{"formula": "Sn4SiGeN8", "sg": "Pm", "xc": "PBEsol+D3", "remark": "doubtful: it includes the strain energy of another functional's geometry", "ΔEf [eV/atom]": -0.06}